Calculated properties

bare Ru(0001), bis(cyclopentadienyl)dimethylhafnium adsorbed on a full inhibitor layer of pyridine (bound by pyridine → pyridine*; 2.5 per nm²), less one molecule per cell,, 1.57 nm² cell, gas at 10 Pa | transition-state theory on rev-vdW-DF2//r²SCAN+rVV10 (remark: not checked against measurements; with estimated vibrations) | log10 of the equilibrium fractional coverage by the intact molecule, ignoring reactions (250 °C): -1.6
amorphous SiO2 with 4.1 OH/nm², tetrakis(dimethylamido)hafnium adsorbed on a full inhibitor layer of HCOOH (bound by HCOOH + OH* → CHO2* + H2O; 4.1 per nm²), 1.45 nm² cell, gas at 10 Pa | transition-state theory on HSE06-D3(BJ)//r²SCAN+rVV10 (remark: not checked against measurements; one patch of a glass that a learned potential made; the slab has a lower form; with estimated vibrations) | log10 of the equilibrium fractional coverage by the intact molecule, ignoring reactions (250 °C): -11.4